DFT results

Task: estimate the optB88-vdW//r²SCAN+rVV10 result for the reaction iPrOH → OiPr* + H* (by O-H scission; iPrOH = isopropanol) on amorphous HfO2 with 6.7 OH per nm² (1.19 nm² cell) (remark: r2SCAN+rVV10 missed its lab check on barriers; one patch of a glass that a learned potential made).
Answer: ΔE‡ (from the adsorbed state) 0.57 eV and energy of the transition state with respect to the separated reactants -0.68 eV

Q: What does rev-vdW-DF2//r²SCAN+rVV10 give for the reaction O-MoCl4* + iPrOH → O-MoCl3(OiPr)* + HCl (co-reactant's ligand exchange; following O-H* + MoCl5 → O-MoCl4* + HCl; the grafted Mo is bonded to one O of the surface) on SiO2(101) surface (α-cristobalite) bearing 4.9 OH/nm² as single silanols (1.63 nm² supercell) (remark: r2SCAN+rVV10 missed its lab check on barriers)?
A: The transition-state energy relative to the adsorbed state is 0.77 eV, the E_TS − E(separated reactants) is -0.34 eV, the E_b,rev referenced to the adsorbed products is 0.01 eV and the overall kinetic barrier for reaction and desorption (largest cumulative climb between any state and a later one) is 1.16 eV.